Simulation summary

1. bare Mo(110), N atom (bonded to 2 C and Hf; one of 2 alike) of intact adsorbed HfCp(NMe2)3, coverage 0.89 per nm²: RPBE ΔSCF on r²SCAN+rVV10 geometries (remark: its lab check passed, but had no case like this; partly dissociated, with a bond stretched by over 18%) N 1s binding energy (referenced to the Fermi level, calibrated to one measured line) 397.92 eV
2. amorphous HfO2 with 6.7 OH per nm², N atom (bonded to 2 C and Mo; accepting an H bond from O) of intact adsorbed Mo(NMe2)4, coverage 0.84 per nm²: HSE06 ΔSCF on r²SCAN+rVV10 geometries (remark: its lab check passed, but had no case like this; one small patch, and a learned potential made the glass; a lower magnetic state wasn't used; at best metastable, as a reacted form is lower) binding energy Eb of the nitrogen 1s level with respect to the vacuum level of the surface without adsorbates (calibrated to one measured line) 402.26 eV
3. distorted form of the adsorbate-free c-TaN(100) surface, surface N atom (bonded to 4 Ta, and to Ga of the adsorbate; 0.2 Å above the adsorbate-free surface's top heavy atom) beside intact adsorbed GaEt3, coverage = 0.65/nm2: PBEsol ΔSCF on r²SCAN+rVV10 geometries (remark: its lab check passed, but had no case like this; the thin slab distorts; the surface is metastable, as it has a lower form; the slab is probably too thin, so it may be 0.4 eV off) N 1s binding energy (referenced to the Fermi level, calibrated to one measured line) 398.01 eV, N 1s CLS relative to the substrate component -0.63 eV
4. hydroxylated rutile SnO2(110), with 4.7 terminal OH and 4.7 bridging OH per nm², N atom (in H3N2; bonded to 2 H and N; accepting an H bond from O, donating an H bond to O) of the adsorbed product of the step OH* + N2H4 → NHNH2* + H2O, coverage 0.78 per nm²: r²SCAN ΔSCF on r²SCAN+rVV10 geometries (remark: its lab check passed, but had no case like this; the product may have lower forms) binding energy Eb of the nitrogen 1s level with respect to the vacuum level of the surface without adsorbates (calibrated to one measured line) 405.70 eV
5. bare TiN (100) substrate, surface N atom (bonded to 5 Ti, and to Si of the adsorbate; level with the adsorbate-free surface's top heavy atom) beside the adsorbed product of the step SiH3* → SiH2* + H* (earlier: SiH3(NiPr2) dissociates at its bond to NiPr2), coverage = 0.86/nm2: PBEsol ΔSCF on r²SCAN+rVV10 geometries (remark: its lab check passed, but had no case like this; the product may have lower forms) N 1s binding energy (referenced to the Fermi level, calibrated to one measured line) 397.69 eV, N 1s CLS relative to the substrate component 0.25 eV
6. bare Ir(111) slab, N atom (in C2CoNO3; bonded to O and Co, and to Ir of the surface) of reacted Co(CO)3(NO) (split into C2CoNO3 (on Ir) and CO (on Ir)), coverage = 0.98/nm2: r²SCAN ΔSCF on r²SCAN+rVV10 geometries (remark: its lab check passed, but had no case like this; other products may be lower) N 1s binding energy (referenced to the Fermi level, calibrated to one measured line) 400.24 eV
7. GaN (101̄0) face with all top gallium sites singly occupied by NH₂ and all top nitrogen sites singly occupied by hydrogen, surface N atom (bonded to 3 H and Ga; donating an H bond to N, donating an H bond to O; 0.1 Å above the adsorbate-free surface's top heavy atom) beside reacted acetic acid (split into C2H3O2 (with no bond to the surface) and H (on N)), coverage = 1.01/nm2: HSE06 ΔSCF on r²SCAN+rVV10 geometries (remark: its lab check passed, but had no case like this; other products may be lower) binding energy Eb of the nitrogen 1s level with respect to the vacuum level of the surface without adsorbates (calibrated to one measured line) 403.97 eV, N 1s CLS relative to the substrate component 2.78 eV
8. bare W(110) slab, N atom (bonded to 2 C and Si, and to W of the surface) of intact adsorbed SiMe3(NEt2), coverage = 0.88/nm2: PBEsol ΔSCF on r²SCAN+rVV10 geometries (remark: its lab check passed, but had no case like this) N 1s binding energy (referenced to the Fermi level, calibrated to one measured line) 399.42 eV
9. amorphous InGaZnO₄ surface with OH at an areal density of 6.9 nm⁻², N atom (in C12H33HfN4; bonded to 2 C and Hf, and to Ga of the surface) of reacted Hf(NEtMe)4 (turned into C12H33HfN4 (with H from the slab, on Ga and O)), coverage = 0.43/nm2: r²SCAN ΔSCF on r²SCAN+rVV10 geometries (remark: its lab check passed, but had no case like this; one small patch, and a learned potential made the glass; the surface is metastable, as it has a lower form; other products may be lower) binding energy Eb of the nitrogen 1s level with respect to the vacuum level of the surface without adsorbates (calibrated to one measured line) 403.17 eV
10. bare AlN (101̄0) substrate, N atom (in C6H18N3Ti; bonded to 2 C and Ti, and to Al of the surface; one of 2 alike) of the adsorbed product of the step Ti(NMe2)4 → Ti(NMe2)3* + NMe2*, coverage = 1.08/nm2: PBEsol ΔSCF on r²SCAN+rVV10 geometries (remark: its lab check passed, but had no case like this; the product may have lower forms) binding energy Eb of the nitrogen 1s level with respect to the vacuum level of the surface without adsorbates (calibrated to one measured line) 403.63 eV, N 1s CLS relative to the substrate component 2.28 eV
11. amorphous Si₂N₂O terminated with 1.7 NH₂, 3.4 OH and 3.4 NH per nm², surface N atom (bonded to 2 H and Si, and to Hf of the adsorbate; donating an H bond to O; 0.5 Å below the adsorbate-free surface's top heavy atom; one of 2 alike) beside intact adsorbed HfF4, coverage = 0.85/nm2: HSE06 ΔSCF on r²SCAN+rVV10 geometries (remark: its lab check passed, but had no case like this; one small patch, and a learned potential made the glass; the surface is metastable, as it has a lower form) binding energy Eb of the nitrogen 1s level with respect to the vacuum level of the surface without adsorbates (calibrated to one measured line) 404.25 eV, N 1s CLS relative to the substrate component 1.98 eV
12. (0001) surface of β-Si₃N₄ with NH₂ and NH coverages of 6.0 and 6.0 nm⁻², surface N atom (bonded to 2 Si, and to Ni of the adsorbate; 1.5 Å below the adsorbate-free surface's top heavy atom) beside the adsorbed product of the step N-H* + NiCp2 → N-Ni(C5H5)* + CpH, coverage = 0.67/nm2: HSE06 ΔSCF on r²SCAN+rVV10 geometries (remark: its lab check passed, but had no case like this; the product may have lower forms) binding energy Eb of the nitrogen 1s level with respect to the vacuum level of the surface without adsorbates (calibrated to one measured line) 399.52 eV, N 1s CLS relative to the substrate component -0.92 eV
13. hydroxylated anatase TiO2(001), with 4.7 terminal OH per nm², N atom (in C10H31N5Ta; bonded to H, 2 C and Ta) of reacted Ta(NMe2)5 (turned into C10H31N5Ta (with H from the slab, on O)), coverage 0.78 per nm²: HSE06 ΔSCF on r²SCAN+rVV10 geometries (remark: its lab check passed, but had no case like this; the real surface's full reconstruction is left out; other products may be lower) binding energy Eb of the nitrogen 1s level with respect to the vacuum level of the surface without adsorbates (calibrated to one measured line) 405.00 eV
14. hydroxylated wurtzite ZnO(0001), with 5.6 bridging OH per nm², N atom (bonded to 2 C and Hf, and to Zn of the surface; one of 2 alike) of intact adsorbed Hf(NMe2)4, coverage 0.92 per nm²: PBEsol ΔSCF on r²SCAN+rVV10 geometries (remark: its lab check passed, but had no case like this; the slab has an unscreened polarization field; the slab's own field lowers the top's lines by roughly 0.2 eV against the substrate's; a bond of the surface opens) binding energy Eb of the nitrogen 1s level with respect to the vacuum level of the surface without adsorbates (calibrated to one measured line) 401.45 eV
15. (0001)-oriented crystalline SiO₂ (α-quartz) with 9.7 geminal surface hydroxyls per nm², N atom (in C6H20AlN3; bonded to H, 2 C and Al; donating an H bond to O; N-C 1.48 Å, N-Al 1.99 Å) of reacted Al(NMe2)3 (turned into C6H20AlN3 (with H2 from the slab, on O)), coverage = 0.70/nm2: PBEsol ΔSCF on r²SCAN+rVV10 geometries (remark: its lab check passed, but had no case like this; other products may be lower) binding energy Eb of the nitrogen 1s level with respect to the vacuum level of the surface without adsorbates (calibrated to one measured line) 406.50 eV
16. clean Si(100)-p(2×2) with buckled dimers, N atom (bonded to C and Ta) of intact adsorbed Ta(NtBu)(NEt2)3, coverage = 0.42/nm2: HSE06 ΔSCF on r²SCAN+rVV10 geometries (remark: its lab check passed, but had no case like this; at best metastable, as a reacted form is lower) binding energy Eb of the nitrogen 1s level with respect to the vacuum level of the surface without adsorbates (calibrated to one measured line) 402.37 eV